Calculated properties

Formula	Symmetry	System	Theory	Remark	Result
VSr2O4	P-1	-	r2SCAN+U	-	E_f -3.0 eV atom⁻¹
V3GeN	Cmcm	-	r²SCAN	-	net spin moment 0.0 μ_B/atom
arsenious oxide	P21	-	r2SCAN+D4	-	E_exf per unit area 16.48 meV Å⁻²
Ta2Sr3O8	C2/c	-	HSE	-	average volume per atom 15 Å³ per atom
PdK6Si2	R-3m	-	r²SCAN	-	calculated band-gap energy 0.0 eV
Ag6Pd(11-20) slab	R-3m	-	r²SCAN	-	surface energy 1.0 J/m²
AlTaHf2C2	P63/mmc	face: (0 0 1)	r²SCAN	-	(001) surface energy (lowest-energy termination) 1.95 J/m²; (001) work function for the energetically most favorable termination 3.89 eV
Ag2BaGeS4	I-42m	gap: HSE06, wavelength: 589, thickness: 500	r²SCAN	-	calculated Kane energy at the minimum direct band gap 0.00 eV
SnAu11Sr	C2/m	-	r²SCAN	-	ρ 15.24 g cm⁻³; ΔE vs. competing phases 35 meV/atom; cohesive energy 3.46 eV atom⁻¹; total density of states (TDOS) at E_F 0.27 per eV per atom
Pd6SnSb	P4/mmm	-	GGA-PBEsol	-	ρ 11.59 g cm⁻³; ΔE vs. competing phases 19 meV/atom; total density of states (TDOS) at E_F 0.40 per eV per atom
Mg2Ge3O8	P63mc	-	HSE	-	calculated direct band gap 4.89 eV; bandgap calculated with spin–orbit coupling (SOC) 4.84 eV; ρ 4.92 g cm⁻³; ΔE vs. competing phases 49 meV/atom
GaZnAsS	R3m	-	GGA-PBEsol	-	net spin moment 0.0 μ_B/atom
anosovite-type tritantalum pentanitride	-	O interstitial	r2SCAN, against HSE06's band edges	-	E_A − E_V 1.64 eV; deepest defect energy level (above the VBM or below the CBM, whichever is closer) 0.59 eV
Zn2SiS4	I-4	neutral S vacancy	r²SCAN	-	total magnetic moment difference (cell with one vacancy minus perfect cell) 0.00 Bohr magnetons
GaIrTh	P-62m	-	GGA-PBEsol	-	⟨γ⟩_Wulff 1.52 J/m²; Wulff area fraction of the main facet family 46.1 %; Wulff shape flatness 1; equilibrium crystal shape (ECS) elongation 1.06; Wadell sphericity of the Wulff polyhedron 0.96; formation energy of a 5 nm nanoparticle -0.658 eV atom⁻¹
Cr3Sr2As2O2	I4/mmm	-	r2SCAN+rVV10	-	E_f -1.6 eV atom⁻¹
Mn2Os(CN)6	P-31m	-	r²SCAN	-	K_0 70 GPa
Zr2TaC3	Pnma	-	r²SCAN	-	modulus of elasticity in shear 201 GPa; E-modulus 481 GPa
Zr8N7	C2/m	Cl interstitial	r²SCAN	with one N atom pushed out of its site, with the framework broken	binding energy of a single interstitial Cl atom -0.63 eV
PtHg7Tl16Te16	P1	-	HSE	-	calculated direct band gap 0.65 eV
Cd3Au2	P-3m1	-	r²SCAN	-	K_0 85 GPa
ZnMn8La18Sb36	C2	-	r²SCAN	-	average volume per atom 30 Å³ per atom
Ge4TeS3	Pmn21	-	r2SCAN+rVV10	-	average volume per atom 23 Å³ per atom
Mo3C2	R-3c	P interstitial	r²SCAN	-	binding energy of a single interstitial P atom -2.08 eV; V(host + one P atom) − V(host) 11.2 Å³; net spin moment change of the simulation cell after inserting one phosphorus atom 0.00 Bohr magnetons
Sc5GeTe4(001) slab	I4/m	-	GGA-PBEsol	-	surface energy 0.5 J/m²
Ir3HfB4(10-10) slab	P63/m	-	the study of adsorption in HSE06+D4 (starting from r2SCAN's structures)	-	H adsorption energy (HSE06+D4) -0.94 eV; S adsorption energy (HSE06+D4) -3.39 eV; E_ads(H) − E_ads(S) (HSE06+D4) 2.45 eV
Zr3HfCN3	Pm-3m	-	r²SCAN	-	net spin moment 0.0 μ_B/atom
Ga7Ni5Ho	Imm2	-	r²SCAN	-	E_f -0.5 eV atom⁻¹
OsAg24P7Te32	P1	-	r2SCAN+rVV10	-	maximum local magnetic moment 1.13 Bohr magnetons; saturation magnetisation μ_0M_s 0.02 T
Sc2ZrN3	P2/m	-	r2SCAN+rVV10	-	average volume per atom 12 Å³ per atom
Ti2CN(10-14) slab	R-3m	-	BEEF-vdW, on RPBE's structures	-	energy of adsorption E_ad of oxygen at the BEEF-vdW level 0.05 eV
Ti4HfN6	Cmcm	-	r2SCAN, for its lowest face	-	surface energy 1.66 J/m²; electron work function 3.14 eV